Calculated properties

We ran DFT (r2SCAN) on Ti4ZrC4 (space group I4/m) and found that its mean atomic volume is 12 Å3/atom.

We ran AM05 on Ag3NO4 (space group P-43m) and found that its lowest q = 0 optical phonon frequency ν_opt (minus sign if imaginary) is -53.97 1/cm.